Simulation summary

Formula & Case & Functional & Remark & Core-level C 1s binding-energy shift (relative to C bonded to O and Co in gaseous Co2(CO)8, a mean over 6 such atoms, after adding the adsorbate-free surface's work function) [eV] \\
\hline
CoSi$_{2}$(111) (bare, Si-Co-Si termination) & C atom (in C4CoO4; bonded to O and Co, and to Co of the surface) of reacted Co2(CO)8 (split into 2 × C4CoO4 (on Co and Si)), adsorption density 0.91 nm⁻² & PBEsol ΔSCF on r2SCAN+rVV10 geometries & not checked against measurements; other products may be lower & -2.70 \\